the reaction cyclo[C(CH(CH3)2)CHCHC(CH3)(O)CHCH]* → cyclo[C(C(CH3)2)CHCHC(CH3)(O)CHCH]* + H* on Ru(10-11)
functional: optB88-vdW//rev-vdW-DF2
remark: the same calculation in rev-vdW-DF2 missed its lab check
E$_a$ from the adsorbed reactant: 0.28 eV

surface reaction cyclo[CH$_2$CHCHCHCHCH](ads) → C$_6$H$_6$(ads) + H(ads) on Mo(111)
functional: rev-vdW-DF2
remark: this method missed its lab check
E$_a$ from the adsorbed reactant: 0.23 eV